{"compound": "orthorhombic K2PdAs2", "space_group": "Cmcm, orthorhombic", "method": "DFT-PBE", "mean atomic volume [Å3/atom]": 29.2}